DFT results

compound	system	theory	remark	thermodynamic threshold energy at 0 K [eV]
the gas-phase dissociative electron attachment e⁻ + MnOF → MnF + O⁻	-	ωB97M-V//ωB97X-D3(BJ)	not checked against measurements; spin-contaminated	2.56
gas-phase ion-pair formation e⁻ + isoprene → CH3CCH2⁺ + C2H3⁻ + e⁻	parent molecule: 2-methyl-1,3-butadiene	B2GP-PLYP-D3(BJ)//ωB97X-D3(BJ)	not checked against measurements	11.64
loss of Br⁻ from CuBr2 on gas-phase electron attachment to leave neutral CuBr	-	ωB97M-V//ωB97X-D3(BJ)	not checked against measurements; the double hybrid and the other functionals disagree	-1.26
dipolar dissociation (DD) channel e⁻ + WHF3 → H⁻ + [WF3]⁺ + e⁻ (gas phase)	-	CCSD(T)//ωB97X-D3(BJ)	not checked against measurements; a ground state's spin is unsure	10.62
the gas-phase dissociative ionization e⁻ + InMe(SH) → In(SH)⁺ + CH3 + 2 e⁻	-	ωB97M-V//ωB97X-D3(BJ)	not checked against measurements	9.38
ZrCl2⁻ formation by electron attachment to gas-phase ZrCl3 with loss of a neutral chlorine atom	-	CCSD(T)//ωB97X-D3(BJ)	not checked against measurements	3.70
gas-phase DI process e⁻ + GeH(OH)3 → 2e⁻ + GeH(OH)2⁺ + OH	-	CCSD(T)//ωB97X-D3(BJ)	not checked against measurements	12.03
gas-phase electron-impact dissociative ionization AsH2Br + e⁻ → H⁺ + AsHBr + 2e⁻	-	B2GP-PLYP-D3(BJ)//ωB97X-D3(BJ)	not checked against measurements	16.42
the gas-phase ion-pair formation e⁻ + MoCl3(NEtMe) → MoCl3⁻ + NEtMe⁺ (rearranged) + e⁻	-	ωB97M-V//ωB97X-D3(BJ)	not checked against measurements	5.47
dissociative electron ionisation of an isolated FeF2 molecule into FeF⁺, atomic fluorine and 2 outgoing electrons	-	r2SCAN-D4//ωB97X-D3(BJ)	not checked against measurements	14.05
gas-phase dissociative ionization e⁻ + SiHMe2Cl → SiMe2Cl + H⁺ + 2 e⁻	-	B2GP-PLYP-D3(BJ)//ωB97X-D3(BJ)	not checked against measurements	17.45
the gas-phase dissociative ionization e⁻ + AlH(iBu) → AlH + iBu⁺ (rearranged) + 2 e⁻	-	CCSD(T)//ωB97X-D3(BJ)	not checked against measurements	8.35
the gas-phase ion-pair formation e⁻ + Pt(MeCp)Me → Pt(MeCp)⁺ + CH3⁻ + e⁻	-	ωB97M-V//ωB97X-D3(BJ)	not checked against measurements; a ground state's spin is unsure	9.53
FeO⁻ formation by electron attachment to gas-phase FeOF with loss of a neutral fluorine atom	-	ωB97M-V//ωB97X-D3(BJ)	not checked against measurements; unsure, as CCSD(T) disagrees; a ground state's spin is unsure; spin-contaminated	3.33
gas-phase DEA channel Sn(O2CH)2 + e⁻ → Sn(O2CH) + O2CH⁻	-	B2GP-PLYP-D3(BJ)//ωB97X-D3(BJ)	not checked against measurements	0.80
gas-phase dissociative ionization e⁻ + SiPhCl2 → SiCl2 + Ph⁺ + 2 e⁻	-	ωB97M-V//ωB97X-D3(BJ)	not checked against measurements	10.41